DFT results

Task: estimate the r²SCAN result for a neutral P vacancy (site 1 of 6) in InAl3B2P6 (space group P1) (24-atom cell, from the pure elements).
Answer: defect formation enthalpy ΔH$_f$ 3.84 eV

Q: What does HSE06 give for a neutral missing O atom (3-fold site) in tetragonal BaNi$_2$Sn$_2$O$_7$ (space group I4/mmm) (24-atom cell, μ$_i$ = μ$_i$(pure element)) (remark: not the ground state; doubtful: it includes the strain energy of another functional's geometry)?
A: The defect formation enthalpy ΔH$_f$ is 4.64 eV.

Task: estimate the HSE06 result for a neutral Ir-on-W antisite in orthorhombic NbWIr$_2$ (space group Pmmm) (32-atom cell, μ$_i$ = μ$_i$(pure element)) (remark: doubtful: it includes the strain energy of another functional's geometry).
Answer: defect formation enthalpy ΔH$_f$ -0.30 eV

Q: What does r²SCAN give for a neutral Au vacancy (site 1 of 5) in BaCaAu10 (space group Pmmm) (24-atom cell, from the pure elements)?
A: The defect formation enthalpy ΔH$_f$ is 0.54 eV.

Q: What does LDA give for a neutral missing Si atom (site 5 of 5) in triclinic Sn$_2$Si$_5$CGe$_6$ (space group P1) (28-atom cell, μ$_i$ = μ$_i$(pure element)) (remark: doubtful: it includes the strain energy of another functional's geometry)?
A: The defect formation enthalpy ΔH$_f$ is 1.01 eV.

Task: estimate the PBEsol result for a neutral Pb-on-S antisite in monoclinic Pb$_6$S$_2$SeTe$_3$ (space group C2/m) (36-atom cell, μ$_i$ = μ$_i$(pure element)) (remark: doubtful).
Answer: defect formation enthalpy ΔH$_f$ 2.23 eV

Q: What does PBEsol give for neutral N at an interstitial site in cubic Nb$_2$MoRu (space group Fm$\bar{3}$m) (32-atom cell, μ$_i$ = μ$_i$(pure element))?
A: The defect formation enthalpy ΔH$_f$ is -0.49 eV.

Q: What does PBEsol give for a neutral Al-on-Au antisite in tetragonal Zr$_3$Au$_2$Al (space group I4$_1$/amd) (48-atom cell, μ$_i$ = μ$_i$(pure element))?
A: The defect formation enthalpy ΔH$_f$ is 0.04 eV.

Q: What does MS1 give for a neutral Sc vacancy in ScF3 (space group R-3c) (32-atom cell, F-rich) (remark: doubtful: it includes the strain energy of another functional's geometry)?
A: The defect formation enthalpy ΔH$_f$ is 3.21 eV.

Q: What does HSE06 give for a neutral Mg-site vacancy (VMg) (next to 10 Mg and 2 Y) in Mg14YMn (space group No. 187) (32-atom supercell, elemental reference states) (remark: doubtful: it includes the strain energy of another functional's geometry)?
A: The defect formation enthalpy ΔH$_f$ is 0.91 eV.

Task: estimate the r2SCAN+SOC result for a neutral missing Ga atom in tetragonal Ti$_2$Ga (space group I4/mmm) (27-atom supercell, Ga-rich conditions).
Answer: defect formation enthalpy ΔH$_f$ 1.98 eV

Q: What does AM05 give for a neutral B interstitial in Mg4YPt2 (space group P42/mnm) (28-atom cell, from the pure elements) (remark: doubtful: it includes the strain energy of another functional's geometry)?
A: The defect formation enthalpy ΔH$_f$ is 0.83 eV.